First-principles data

## Fe₂Co (space group Fmmm)
AM05 results
remark: doubtful: it includes the strain energy of another functional's geometry
formation energy from the elements: 0.0 eV/atom

## NiIn2 (space group I4/mcm)
DFT (PBE) results
formation energy from the elements: -0.1 eV/atom

## Y₆GaC₂Pb (space group P4/mmm)
DFT-LDA results
formation energy from the elements: -0.6 eV/atom

## Ag₂ZnSiSO₃ (space group Pc)
MACE-MPA-0+D3(BJ) (machine-learned potential) results
formation energy from the elements: -1.3 eV/atom

## Sc₄InN₅ (space group I4/m)
PET-OMAD-S (machine-learned potential) results
formation energy from the elements: -1.6 eV/atom

## Ag2SnTe3 (space group Imm2)
SevenNet-0 (machine-learned potential) results
formation energy from the elements: -0.2 eV/atom

## ScInN₂ (space group C2/m)
DFT (PBEsol) results
formation energy from the elements: -1.0 eV/atom

## Hf₂ZrTiS₈ (space group P2/m)
DFT-LDA results
remark: doubtful: it includes the strain energy of another functional's geometry
formation energy from the elements: -1.6 eV/atom

## ThCr2Si2-type LaNi₂As₂
DFT (PBEsol) results
formation energy from the elements: -0.9 eV/atom

## Fe₂SnGe (space group P6̄m2)
DFT (PBEsol) results
formation energy from the elements: -0.1 eV/atom

## InGaAsN (space group Pmc2₁)
DFT (PBEsol) results
formation energy from the elements: -0.2 eV/atom

## Hf₄SeS₃Te₄, 2D sheet
PET-OMat-S (machine-learned potential) results
formation energy from the elements: -1.2 eV/atom

## SnCSi₄ (space group P2/c)
DFT-LDA results
remark: doubtful: it includes the strain energy of another functional's geometry
formation energy from the elements: 0.3 eV/atom

## SnGeSe₄, 2D sheet
DFT (PBE) results
remark: doubtful: it includes the strain energy of another functional's geometry
formation energy from the elements: -0.2 eV/atom

## SnPb₂SiCGe₃ (space group Amm2)
r2SCAN meta-GGA results
remark: doubtful: it includes the strain energy of another functional's geometry
formation energy from the elements: 0.5 eV/atom

## MgCdZn₃Se₅ (space group R3m)
PBE+D3 results
formation energy from the elements: -0.7 eV/atom

## cementite-type Pd₃P
PW91 results
remark: doubtful: it includes the strain energy of another functional's geometry
formation energy from the elements: -0.5 eV/atom

## wurtzite indium nitride
WC results
remark: doubtful: it includes the strain energy of another functional's geometry
formation energy from the elements: -0.2 eV/atom
expt.: formation enthalpy -4.2 kcal/mol (298 K)

## In₂AlAs₃ (space group P3m1)
DFT-LDA results
remark: doubtful: it includes the strain energy of another functional's geometry
formation energy from the elements: -0.3 eV/atom

## CdZnSSe (space group P3m1)
DFT-LDA results
remark: doubtful: it includes the strain energy of another functional's geometry
formation energy from the elements: -0.6 eV/atom

## MgZn₇S₈ (space group P3m1)
DFT (PBE) results
formation energy from the elements: -0.9 eV/atom

## Sn₄S₂TeSe, 2D sheet
DFT (PBE) results
formation energy from the elements: -0.3 eV/atom

## InGaO₃ (space group R3̄)
DFT (PBEsol) results
formation energy from the elements: -1.8 eV/atom

## L12 Au3Ag (space group Pm-3m)
DFT (PBEsol) results
formation energy from the elements: -0.1 eV/atom